Simulation summary

At the DFT-r2SCAN level, an Ag_Au center in AuCu4Sn3 (Pmm2) (1 of 4 replaced) shows a density of states within about 0.4 eV of the Fermi level of 0.386 states/eV per atom.
According to rVV10, KSnFBr2 (P21/m) has a volume of 27.5 Å³/atom.